First-principles data

Within PET-OMat-S (machine-learned potential), Zr2Fe2Ir4CoNi3Ga4 (space group Fmm2) is found to have a volume of 14.1 Å³/atom.

Cs2SnCl2At2 (space group I4/mmm) was studied in PET-MAD-S 1.6 (machine-learned potential), where its volume equals 44.0 Å³/atom.

Within PBEsol, GePb3 (space group Pmmn) is found to have a volume of 35.9 Å³/atom.

CaRuC (space group P4/nmm) (at 3 GPa) was studied in r2SCAN, where its volume equals 18.1 Å³/atom.